Computed values

orthorhombic KTlSe$_{3}$(1 1 0) (Cmc2$_{1}$), thickness t = 12.0 Å
functional: HISS+SOC
electron affinity: 3.6 eV